Computed values

Compound; Symmetry; System; Method; Lattice constant a [Å]; Lattice constant c [Å]; Mean distance from the doped site to its 4 nearest neighbours [Å]; Change in volume per atom [%]
Al4GaAsSb4; No. 160; Si substituting for Sb (site 3 of 4), 1 in 28; r2SCAN; 4.284; 52.69; 2.446; -0.778